3C-SiC, tungsten incorporated on the silicon sublattice, minimum-energy configuration at every charge state
functional: HSE06
remark: not checked against measurements
ΔE^f (q = +1, E_F = E_v, hydrostatic, ΔV/V_0 = -1.5%): 144 meV
ΔE^f (q = +1, E_F = E_v, hydrostatic, ΔV/V_0 = +1.5%): -138 meV
formation energy shift for q = +1 at E_F = E_V under -2% in-plane biaxial strain on (001), energetically preferred orientation: 243 meV
formation energy shift for q = +1 at E_F = E_V under +2% in-plane biaxial strain on (001), energetically preferred orientation: -177 meV
change in defect formation energy at -1% strain under uniaxial stress along [110] for charge state +1, most favorable orientation, Fermi level at the VBM: 110 meV
change in defect formation energy at +1% strain under uniaxial stress along [110] for charge state +1, most favorable orientation, Fermi level at the VBM: -44 meV

gaseous La(tBu)Cl2
functional: PBE0-D3(BJ)
dipole moment: 5.15 D
ε_HOMO: -6.03 eV
theoretical H-L gap: 4.05 eV
ZPE: 314.9 kJ/mol
S°_298: 454 J/(mol K)
harmonic ν̃ of the most intense IR band: 3003 1/cm

low-density a-InGaZnO4 (ρ = 5.53 g/cm³), In atom (bonded to 6 O; 3.55 Å from the defect) at interstitial H (charge -1; as a hydroxyl; nearest metals Zn at 2.5 Å, Zn at 2.5 Å, In at 2.6 Å, Ga at 2.7 Å and Ga at 2.9 Å)
functional: LAK on r2SCAN geometries
remark: such values missed their lab check, which had only other elements; a learned potential made the glass; metals trap two of the electrons, and in HSE06 such forms are almost never as stable as charge +1
¹¹⁵In NQCC (C_Q): 223 MHz

P42/nmc tetragonal ZrO2, Sr on 3.12% of cation sites, compensating O vacancies on 1.56% of O sites, in-plane lattice fixed to the polar phase's (001) plane at -1% biaxial strain, most stable orientation of this phase, one Zr31SrO63 special quasirandom structure
functional: PBEsol
remark: the same calculation in r2SCAN+rVV10 missed its lab check
relative energy with respect to the ferroelectric Pca2_1 film: 19.1 meV per formula unit

SiOCH, modeled as methylated amorphous SiO2 with 2.8 Si-CH3 and 1.4 OH per nm², reaction [C2H3O2]* + Ru(dmpd)2 → dmpd* + [C2H3O2]Ru(dmpd) (Ru(dmpd)2 = bis(2,4-dimethylpentadienyl)ruthenium) at a full inhibitor layer of acetic acid (bound by AcOH + OH* → C2H3O2* + H2O; 0.7 per nm²), at a gas pressure of 10 Pa, in a 1.45 nm² simulation cell
functional: transition-state theory on rev-vdW-DF2//r2SCAN+rVV10
remark: not checked against measurements; a higher saddle may lie on the way; a spectator ligand has slipped on or left its metal; from a constrained structure, not a true saddle; one patch of a glass that a learned potential made; the slab may have a lower form; with estimated vibrations
base-10 logarithm of the unimolecular rate constant from the adsorbed state in s⁻¹ at 250 °C: -20.4

intralayer interstitial Pt in free-standing monolayer MoS2 (2H phase)
functional: r2SCAN+rVV10
q at E_F = E_VBM + E_g/2: 0.00 e

β-Si3N4 in P6_3/m, aluminum incorporated on the silicon sublattice next to hydrogen in an interstitial position, charge -1, spin 1/2, about Cs symmetry, nucleus: H with 3 N at 2.37 to 2.51 Å, 1 Al at 2.59 Å and 1 Si at 2.71 Å, part of the defect and with the most spin
functional: DD-PBE0 on HSE06 geometries
remark: this charge is never the stable one
¹H isotropic hyperfine coupling constant: 1356 MHz
¹H anisotropic hyperfine constant b (A∥ = a + 2b): 1.19 MHz
net spin within the atom's Voronoi cell: 0.801 electrons

freestanding corundum-type Al2O3 (α phase, R-3c) nanosheet with (0001) faces and a thickness of 8 cation layers, both surfaces with 1 × (2 F in place of one O) per 20 Å² cell each, indexed to a 4.8 Å × 4.8 Å × 13.0 Å cell
functional: LDA on r2SCAN+rVV10 geometries
remark: not checked against measurements
E_surf (mean of both faces, relative to the crystal and free HF and H2O at 0 K): 0.22 J m-2
energy relative to the bulk α (corundum, R-3c) phase and free HF and H2O at 0 K: 33.2 meV per cation
reaction energy ΔE_r of the pristine film with HF, releasing H2O, per O replaced by 2 F (negative if favourable): -2.205 eV
abs(E_vac(top face) − E_vac(bottom face)): 0.00 eV